DFT results

1. Cd3ZnS4 (space group R3m, rhombohedral), neutral Zn self-interstitial (Zn_i), 32-atom host supercell, chemical potentials taken from the elemental phases: r²SCAN+rVV10 formation energy E_f 2.8 eV
2. Sr2RuFeO6 (space group C2/m), neutral Fe vacancy, 40-atom cell, from the pure elements: PBEsol (remark: doubtful) formation energy E_f 3.4 eV
3. HfCuAl5 (space group P4/mmm, tetragonal), neutral Cu-on-Hf antisite (CuHf), 28-atom host supercell, chemical potentials taken from the elemental phases: r²SCAN-L (remark: doubtful: it includes the strain energy of another functional's geometry) formation energy E_f 1.3 eV
4. TiTa2NbC4 (space group R3m), neutral Nb-on-Ta antisite (site 1 of 2), 32-atom cell, from the pure elements: r2SCAN formation energy E_f 0.1 eV
5. Cd7HgS2Se6 (space group P3m1, trigonal), neutral Hg-on-S antisite (HgS) (next to 3 Cd and 1 Hg), 32-atom host supercell, chemical potentials taken from the elemental phases: WC (remark: doubtful: it includes the strain energy of another functional's geometry) formation energy E_f 3.4 eV
6. SnGeSeTe (space group P3m1, trigonal), neutral Ge-on-Te antisite (GeTe) (site 2 of 3), 48-atom host supercell, chemical potentials taken from the elemental phases: r2SCAN (remark: doubtful) formation energy E_f 1.5 eV
7. La5Pb3Sb (space group P63/mcm, hexagonal), neutral La vacancy defect (VLa) (7-fold site), 36-atom host supercell, chemical potentials taken from the elemental phases: HSE06 (remark: doubtful: it includes the strain energy of another functional's geometry) formation energy E_f 3.1 eV
8. In3Ga5Se4S4 (space group P1), neutral O interstitial, 32-atom cell, from the pure elements: rMS-RPBEl (remark: doubtful: it includes the strain energy of another functional's geometry) formation energy E_f -1.0 eV
9. LaYGaAl (space group F-43m, cubic), neutral Al vacancy defect (VAl), 32-atom host supercell, chemical potentials taken from the elemental phases: PBEsol (remark: doubtful) formation energy E_f 1.1 eV
10. Pt5SSe9 (space group P3m1, trigonal), neutral Se vacancy defect (VSe) (site 1 of 9), 45-atom host supercell, chemical potentials taken from the elemental phases: HSE06+D3(BJ) (remark: doubtful: it includes the strain energy of another functional's geometry) formation energy E_f 2.5 eV
11. Ca2RhN2 (space group I4/mmm), neutral Ca-on-Rh antisite, 25-atom cell, from the pure elements: PBEsol formation energy E_f 0.3 eV
12. Sn3Si5 (space group Pmm2), neutral F interstitial, 32-atom cell, Si-rich: PBEsol formation energy E_f -2.2 eV